We ran r2SCAN+U on Cu$_5$MnFe$_4$In$_{10}$O$_{25}$ (Amm2, orthorhombic) and found that its E$_f$ is -1.7 eV atom⁻¹.

When PtIn$_2$Te$_5$ (Pmma, orthorhombic) is calculated with r2SCAN+rVV10, the net magnetization is 0.0 μB/atom.

We ran r2SCAN+U+rVV10 on Bi$_2$VO$_4$ (P2/m, monoclinic) (remark: the magnetic order is undecided) and found that its net magnetization is 0.2 μB/atom.

We ran r2SCANh on K$_2$Cu$_3$O$_4$ (C2/m, monoclinic) and found that its mean atomic volume is 13 Å^3/atom.

When Ba3RuO5 (Pnnm) (no spin) is calculated with DFT (r2SCAN), the mean atomic volume is 16 Å^3/atom.

When Cu$_2$NbO$_4$F (P2$_1$/c, monoclinic) is calculated with r2SCAN+U+rVV10, the E$_f$ is -2.0 eV atom⁻¹.

We ran DFT (r2SCAN) on Mn$_2$Co$_3$Ir (P3m1, trigonal) and found that its E$_f$ is -0.1 eV atom⁻¹.

We ran DFT (r2SCAN) on Cr$_5$Po$_2$Te$_6$ (P$\bar{3}$m1, trigonal) and found that its bulk modulus B is 43 GPa.

When Nb3MnP4 (P-6m2) is calculated with r2SCAN+rVV10, the E$_f$ is -0.9 eV atom⁻¹.

We ran DFT (r2SCAN) on V4Si (C2/c) and found that its E$_f$ is -0.4 eV atom⁻¹.

We ran r2SCAN+U on NbV$_2$O$_6$ (Pc, monoclinic) and found that its mean atomic volume is 11 Å^3/atom.

We ran DFT (r2SCAN) on potassium permanganate (Pnna, orthorhombic) and found that its net magnetization is 0.0 μB/atom.

We ran r2SCAN+rVV10 on AgNbSiS$_4$ (Amm2, orthorhombic) and found that its crystal density is 4.14 g/cm^3, its signed distance to the hull of all other phases (positive above) is 46 meV atom⁻¹, its cohesion energy is 4.69 eV atom⁻¹ and its Fermi-level density of states is 0.15 per eV per atom.

When InTiF4 (P21/c) is calculated with r2SCAN+U (remark: the magnetic order is undecided), the net magnetization is 0.2 μB/atom.

When the (010) surface plane of Fe$_{14}$CoGe (Cmmm, orthorhombic) is calculated with DFT (r2SCAN), the specific surface energy is 2.4 J/m^2.

When Cr$_2$Mo$_2$Te$_5$ (P$\bar{1}$, triclinic) is calculated with r2SCAN+rVV10, the E$_f$ is -0.3 eV atom⁻¹.

When Ba$_2$Ni$_3$Ir$_5$ (P6/mmm, hexagonal) is calculated with DFT (r2SCAN) (remark: the magnetic order is undecided), the maximum atomic magnetic moment μ$_{max}$ is 0.49 Bohr magnetons, the net magnetization is 0.07 T, the modulus of the electron spin polarization P(E$_F$) is 14 % and the energy of the lowest non-ferromagnetic order relative to the ferromagnetic state is 1 meV per magnetic atom.

When Na$_2$Cu$_3$O$_4$ (C2/m, monoclinic) is calculated with r2SCAN+U, the mean atomic volume is 11 Å^3/atom.

We ran DFT (r2SCAN) on the (10-10) surface of Be4SiN4 (P63mc) and found that its work function Φ is 5.4 eV.

When PrBi$_2$O$_4$Cl (P4/mmm, tetragonal) is calculated with r2SCAN+rVV10, the E$_f$ is -2.2 eV atom⁻¹.

We ran DFT (r2SCAN) on LuRhO3 (Pnma) and found that its mean atomic volume is 11 Å^3/atom.

We ran DFT (r2SCAN) on Y2Sc3Ni3 (Pbcm) (remark: the magnetic order is undecided) and found that its maximum atomic magnetic moment μ$_{max}$ is 0.40 Bohr magnetons, its net magnetization is 0.07 T, its modulus of the electron spin polarization P(E$_F$) is 3 % and its energy of the lowest non-ferromagnetic order relative to the ferromagnetic state is 0.0 meV per magnetic atom.

We ran r2SCAN+rVV10 on Zn$_{10}$Fe$_3$P$_{11}$S$_{36}$ (P1, triclinic) and found that its bulk modulus B is 34 GPa.

We ran r2SCAN+U on Ti$_3$O$_4$ (Pmmm, orthorhombic) and found that its elastic shear modulus is 69 GPa and its modulus of elasticity is 182 GPa.